Calculated properties

Ba1 Ca1 Zn1 (space group I4mm); r2SCAN meta-GGA; electric field gradient (EFG) Vzz at calcium nuclei 1.39 ×10²¹ V/m²; asymmetry parameter of the electric field gradient at Ca 0.00
Na4 O4 Pt1 (space group C2/m); r2SCAN meta-GGA; Pt 5d electron count per atom (filled states) 7.7; Pt 5d-band center vs. VBM (occupied states) -4.33 eV; O 2p electron count per atom (filled states) 5.1; O 2p-band center vs. VBM (occupied states) -2.77 eV
NiPdI4 (space group C2/m); r2SCAN+U+rVV10; energy above the convex hull 67 meV atom⁻¹; mass per unit volume 5.89 g/cm^3; ΔHf (incl. SOC) -0.197 eV/atom
Sm3DyHo4 (space group Pmn21); r2SCAN meta-GGA; energy above the convex hull 13 meV atom⁻¹
RuVSe4 (space group P1); r2SCAN+rVV10; g(EF) 0.15 per eV per atom
KRuV2O8 (space group C2/m); r2SCAN shifted to the HSE06 gap; 589 nm refractive index for polarization 29° off the c-axis 2.29; n(589 nm) at 26° from the a axis 2.36; n(589 nm, E nearly ⊥ ac) 2.71
B1 Br1 N2 Sr2 (space group R3̄m), at 600 K; r2SCAN meta-GGA; Λ_median of heat-carrying phonons 8.5 nm; median phonon scattering time for heat-carrying modes 4.2 ps
Cs2TlVF6 (space group R-3m); r2SCAN + SOC; magnetocrystalline anisotropy constant -0.11 MJ/m³; E_MAE -0.14 meV per magnetic atom
Al1 In3 N4 (space group Cm), substitutional oxygen on the nitrogen site, site 2a at 0.43 0 0.1, in equilibrium with the phases into which the crystal would decompose; r2SCAN with HSE06 band edges (remark: further charges may be stable); formation energy at the VBM for charge state 0 0.21 eV
PbSe(110) on a Cu₂SnS₃(010) substrate; r2SCAN+rVV10 with HSE06 band edges (remark: this method missed its lab check); CBO (PbSe relative to Cu₂SnS₃) -0.65 eV
Lu(SeO3)F (space group P21/m); r2SCAN meta-GGA; electron-polaron mass m_pol 6.8 m0
a-Ca₀.₇Si₀.₃O₁.₃/4H-SiC heterojunction; r2SCAN meta-GGA (remark: a learned potential made the glass); ρ (insulator) 2.873 g/cm^3; high-frequency dielectric constant of the insulator 2.850
Cs1 F6 Ir1 K1 (space group P312), Mössbauer signal from 193Ir nuclei; r2SCAN meta-GGA; quadrupole splitting ΔEQ of Ir 7.04 mm/s; electric field gradient (EFG) Vzz at iridium nuclei 45.7 ×10²¹ V/m²; asymmetry parameter of the electric field gradient at Ir 0.00
CuPtF6 (space group Cc); r2SCAN meta-GGA; u_rms(F) along a at 298 K 0.115 Å; root-mean-square displacement of fluorine atoms along b at 298 K 0.111 Å; F c-axis RMS displacement at 298 K 0.116 Å
Al1 Au1 Te2 (space group P4₂/m), aluminum antisite on the tellurium site, in the growth that favours it most; r2SCAN+rVV10 with HSE06 band edges (remark: further charges may be stable; From another starting structure this defect rearranged the whole cell, so a lower form exists, its energies are upper limits, and its levels may be wrong); formation energy at the VBM for charge state +2 0.98 eV
Bi₄Si₃O₁₂(100) on a SiO₂(001) (P4₁2₁2) substrate; r2SCAN+rVV10 with HSE06 band edges (remark: this method missed its lab check); CBO (Bi₄Si₃O₁₂ relative to SiO₂) -0.91 eV
Ir2 Ru1 V1 (space group Ama2); r2SCAN meta-GGA; asymmetry parameter of the electric field gradient at Ru 0.45
Co2 Ru1 Zr3 (space group Cmmm); r2SCAN + SOC; Ru orbital moment for magnetization along the c axis 0.008 μB; local orbital moment on Co for spin quantisation along the a axis 0.054 μB; local orbital moment on Ru for spin quantisation along the a axis 0.004 μB
a-Al₀.₇Ca₀.₃O₁.₃₅/4H-SiC heterojunction; r2SCAN meta-GGA (remark: a learned potential made the glass); ρ (insulator) 2.845 g/cm^3; high-frequency dielectric constant of the insulator 2.716
Fe1 Pt1 Ti1 Zn1 (space group F4̄3m); r2SCAN meta-GGA; g(EF) 0.32 per eV per atom
B1 F6 In1 V1 (space group P1); r2SCAN + SOC; μ_orb of V (spins ∥ [0.43 −0.07 1]) -0.029 μB; μ_orb of V (spins ∥ [0.66 1 −0.31]) -0.029 μB
NiAuF6 (space group C2/c); r2SCAN+U; electric field gradient (EFG) Vzz at gold nuclei -28.5 ×10²¹ V/m²; asymmetry parameter of the electric field gradient at Au 0.02
Cs2Hg2ThS5 (space group P2/c); r2SCAN+rVV10; electric field gradient (EFG) Vzz at mercury nuclei -53.5 ×10²¹ V/m²; asymmetry parameter of the electric field gradient at Hg 0.19
Cd2Zn2Te3Se (space group C2); r2SCAN+rVV10; u_rms(Cd) along a at 298 K 0.145 Å; root-mean-square displacement of cadmium atoms along b at 298 K 0.139 Å; Cd c-axis RMS displacement at 298 K 0.139 Å; u_rms(Zn) along a at 298 K 0.128 Å; root-mean-square displacement of zinc atoms along b at 298 K 0.132 Å; Zn c-axis RMS displacement at 298 K 0.132 Å
P4 Pd1 Si4 (space group P1); r2SCAN meta-GGA; Pd root mean square displacement (1D RMSD) at 298 K 0.078 Å; Si root mean square displacement (1D RMSD) at 298 K 0.079 Å; P root mean square displacement (1D RMSD) at 298 K 0.077 Å
M-type gadolinium tantalate (space group C2/c); r2SCAN + SOC; magnetocrystalline anisotropy constant 0.062 MJ/m³; E_MAE 0.030 meV per magnetic atom
CuMg2GaS4 (space group I-42m); r2SCAN meta-GGA; hole polaron effective mass 3.8 m0
thallium indium disulfide-III, hole carriers; HSE06 + SOC; absolute Seebeck coefficient S(T = 600 K) at doping level N = 1e+21 cm⁻³ 49 μV/K
La2 Li1 O6 Ta1 (space group P2₁/c), n-type conduction; HSE06 + SOC; absolute Seebeck coefficient S(T = 600 K) at doping level N = 1e+18 cm⁻³ -697 μV/K; absolute Seebeck coefficient S(T = 600 K) at doping level N = 1e+19 cm⁻³ -499 μV/K; absolute Seebeck coefficient S(T = 600 K) at doping level N = 1e+20 cm⁻³ -305 μV/K; absolute Seebeck coefficient S(T = 600 K) at doping level N = 1e+21 cm⁻³ -131 μV/K
Mn2 Ru1 Si3 Ti3 (space group Amm2); r2SCAN meta-GGA; energy above the convex hull 30 meV atom⁻¹; N(EF) 0.48 per eV per atom; bare linear specific-heat coefficient γb 10.08 mJ/(mol K²)
half-Heusler YNiSb, on the r2SCAN structure; G₀W₀@PBE; calculated VBM–CBM gap 0.39 eV
Au1 In1 S4 Zn2 (space group I4̄2m), Mössbauer signal from 197Au nuclei; r2SCAN meta-GGA; quadrupole splitting ΔEQ of Au -0.28 mm/s; electric field gradient (EFG) Vzz at gold nuclei -2.67 ×10²¹ V/m²; asymmetry parameter of the electric field gradient at Au 0.00